{"formula": "monoclinic K2PbBr4", "sg": "C2/m", "xc": "PBEsol", "electron effective mass [electron masses]": 0.59}
{"formula": "cubic Mg4LaY", "sg": "F-43m", "xc": "vdW-DF-C09", "lowest optical phonon at the zone centre (negative if imaginary) [cm⁻¹]": 77.63}
{"formula": "Sn3SiS8", "sg": "P-4", "xc": "PET-OMAD-S (machine-learned potential)", "mean lattice thermal conductivity at 300 K [W/(m K)]": 1.532, "lattice thermal conductivity across the c axis at 300 K [W/(m K)]": 1.442, "lattice thermal conductivity along the c axis at 300 K [W/(m K)]": 1.710, "mean lattice thermal conductivity at 300 K with a single isotope of each element [W/(m K)]": 1.543}
{"formula": "hexagonal Ta3C2S", "sg": "P63/mmc", "xc": "r²SCAN", "density of states within about 0.4 eV of the Fermi level [states/eV per atom]": 0.323}